Compound, Space group, Case, Method, Mean density of states in a window of roughly ±0.4 eV centred on EF [states/eV per atom]
CaRuN2, R3m, "neutral Ca vacancy, 28-atom cell", PBE, 0.570